Q: What does rev-vdW-DF2 give for the band of the O-H stretch of OH bonded to Si (mixed with the O-H stretch of weakly hydrogen-bonded OH bonded to Si; one mode per cell) at the reacting site after the step O-SiMe3* + AlMe3 → O-AlMe2* + SiMe4 (earlier: SiMe3(NMe2) binds at O-H and loses NMe2 as HNMe2) on α-cristobalite SiO2(101) with 4.9 single silanols per nm² (1.6 nm² cell) (remark: such values missed their lab check in r2SCAN+rVV10; the product may have lower forms)?
A: The harmonic vibrational frequency is 3654 cm-1.

Task: estimate the r2SCAN + harmonic transition-state theory result for interstitial Br (Br<sub>i</sub>) diffusion in orthorhombic iridium monosilicide (Pnma) (Br on the Si site with that atom kicked out in the ground state, along the fastest diffusion direction, [010]) (remark: not checked against measurements; the lowest interstitial has a host atom off its site, which may take a high barrier to reach; the small cell strains the interstitial, raising its energy; the small cell strains the saddle, raising its energy; most of the impurity would be trapped at vacancies, so a measured diffusivity would be lower).
Answer: log₁₀[D(100 °C)/(m² s⁻¹)] -27.8, log₁₀[D(400 °C)/(m² s⁻¹)] -18.7, log₁₀[D(800 °C)/(m² s⁻¹)] -14.5, activation energy for diffusion from the Arrhenius slope at 400 °C 1.51 eV and log₁₀[D₀/(m² s⁻¹)] at 400 °C -7.4

Q: What does harmonic transition-state theory on rev-vdW-DF2 give for the reaction RuCp2* → Ru(Cp)* + (Cp)* on Ru(10-15) precovered with 8.9 CO per nm² (supercell area of 1.69 nm²) (remark: this method missed its lab check on clean surfaces' barriers; an adsorbate's ring lies on the surface, and has nearly left its metal; the saddle has no imaginary mode on a rigid slab; may be too fast, as any rise to the separated fragments isn't counted)?
A: The 200 °C forward rate constant, log10(k/s⁻¹) is 0.2, the 300 °C forward rate constant, log10(k/s⁻¹) is 2.3 and the 400 °C forward rate constant, log10(k/s⁻¹) is 3.8.

Task: estimate the r²SCAN result for Cl at a vacancy of W near W on Si's site in tetragonal pentatungsten trisilicide (I4/mcm) (replacing one 8h Si atom).
Answer: distance from the Cl defect atom to the nearest W site of the perfect lattice 0.68 Å

Q: What does HSE give for interstitial H in MgZnSe2 (P-4m2) (an ordered alloy, with the pure elements as reservoirs) (remark: a lower state may be missing; not checked against measurements)?
A: The E<sub>form</sub> (E<sub>F</sub> at midgap) is 1.17 eV, the most stable charge state with the Fermi level at midgap is 1 e, the formation energy at the VBM for charge state +1 is -0.30 eV and the formation energy at the VBM for charge state -1 is 3.40 eV.

Task: estimate the r2SCAN+rVV10//rev-vdW-DF2 result for SiBr<sub>3</sub>N(CH<sub>3</sub>)<sub>2</sub> on Si-terminated ZrSi<sub>2</sub>(021) (cell axes c < a < b) (remark: the same calculation in rev-vdW-DF2 missed its lab check).
Answer: adsorbate binding energy (negative = attractive) -0.79 eV and formation energy referenced to gas-phase CH<sub>4</sub>, NH<sub>3</sub>, SiH<sub>4</sub>, HBr and H<sub>2</sub> -1.64 eV

Q: What does HSE06 on r2SCAN geometries give for an O atom (bonded to 1 In and 3 Zn; 3.47 Å from the defect) at interstitial H (charge +1; as a hydroxyl; nearest metals Zn at 2.3 Å, Zn at 2.5 Å, In at 2.7 Å, In at 2.7 Å and In at 2.7 Å) in amorphous indium zinc oxide with an atomic In:Zn ratio of 1:2 (remark: such values missed their lab check; a learned potential made the glass; the sign means little, as η is near 1)?
A: The oxygen-17 quadrupolar coupling C_Q is 2.58 MHz.

Q: What does PBEsol on r2SCAN geometries give for W in an interstitial position in hexagonal molybdenum monocarbide (P-6m2) (remark: not checked against measurements; it pushes an atom of Mo off its site)?
A: The solution energy of W relative to bulk W is 8.81 eV.

Task: estimate the HSE06 at r2SCAN's lattice result for B on Al's site next to B on Al's site in wurtzite AlN (P63mc) (charge +1, C1 symmetry).
Answer: ⟨d(B–N)⟩ (3 neighbors, defect B with the smaller minimum B–N distance) 1.523 Å and mean bond length d_B–N over 3 bonds of the defect B whose shortest bond to N is the longer of the two 1.632 Å

Task: estimate the HSE result for a Be dopant on a Si site paired with a F dopant on a C site in 4H-carborundum (4H polytype, charge 0, spin 1/2, on the hexagonal site of Si and the quasi-cubic site of C, about C1 symmetry, nucleus: Si with 3 C at 1.83 to 1.85 Å and 1 F at 1.85 Å, 3.45 Å from the atom with the most spin) (remark: this charge is never the stable one; the isotropic part lacks core polarization).
Answer: ²⁹Si A-tensor principal component of least magnitude -1.10 MHz, intermediate-magnitude principal value of the ²⁹Si hyperfine tensor -1.75 MHz and ²⁹Si HF tensor principal value A<sub>ii</sub> (largest in magnitude) -17.2 MHz

Task: estimate the RPBE result for an isolated Pd atom adsorbed at the B-type ledge of Ti(0001) (triangular microfacet geometry) (remark: the same calculation in r2SCAN+rVV10 missed its lab check on barriers).
Answer: energy barrier for adatom hops across the upper terrace 0.139 eV, diffusion barrier for hopping along the lower step edge 0.117 eV, hopping barrier for interlayer transport down the step, measured from the upper-edge site 1.133 eV, Ehrlich–Schwoebel barrier for hopping (step-descent saddle energy minus terrace saddle energy) 0.944 eV, step-descent barrier by exchange, from the upper step edge 0.453 eV and Ehrlich–Schwoebel barrier for exchange (step-descent saddle energy minus terrace saddle energy) 0.264 eV

Task: estimate the DD-r2SCAN result for an Y dopant on a Zr site paired with an O vacancy in hafnium zirconate (Pc) (1Hf+2Zr-coordinated O site (mean 2.11 Å), net spin polarization 1 μB in the +2 charge state and 0 μB in the +1 charge state) (remark: the host itself traps this carrier about as well).
Answer: double donor level (2+/+) above E<sub>v</sub> 0.79 eV and double donor level (2+/+) below E<sub>c</sub> 5.54 eV

Task: estimate the HSE06 ΔSCF on r2SCAN+rVV10 geometries result for a surface O atom (bonded to H and 2 Zn; accepting an H bond from O; 0.3 Å above the adsorbate-free surface's top heavy atom) beside reacted HCl (split into Cl (on Zn) and H (on O)) on hydroxylated wurtzite ZnO(0001), with 5.6 bridging OH per nm² (coverage 0.92 per nm²) (remark: its lab check passed, but had no case like this; the slab has an unscreened polarization field; the slab's own field lowers the top's lines by roughly 0.2 eV against the substrate's; other products may be lower).
Answer: O 1s core ionization energy (relative to the vacuum level of the surface with no adsorbate, calibrated using one experimental peak) 534.67 eV and O 1s BE shift from the substrate signal 1.56 eV

Q: What does ωB97M-V//r2SCAN+rVV10 give for the reaction La* + 3 F* + 2 CF3COOH(g) → La vacancy + LaF(CF3COO)2(g) + 2 HF(g) at a top La atom (originally bonded to 9 F) on LaF<sub>3</sub>(0001) (1.33 nm² supercell) (remark: r2SCAN+rVV10 missed its lab check on which materials etch)?
A: The overall reaction energy per atom removed is 6.03 eV.

Q: What does ωB97M-V/SMD//B3LYP-D4 give for the aqueous cleavage of the Si-P bond of SiH2(OH)-PH2 (a cluster model of phosphorus-doped silicon) by NH2O⁻ (3 further explicit waters, etchant at 1 mol/L, associative path) (remark: this method missed its lab check)?
A: The electronic energy of the exit-channel complex relative to the separated-reactant asymptote is -131.8 kJ mol⁻¹.

Task: estimate the r2SCAN-D4//ωB97X-D3(BJ) result for the gas-phase ligand exchange Hf(CH3O)(CH3)3 + Al(CH3)3 → Hf(CH3)4 + Al(CH3O)(CH3)2 (remark: not checked against measurements).
Answer: enthalpy change of the reaction at 298 K 49.6 kJ mol⁻¹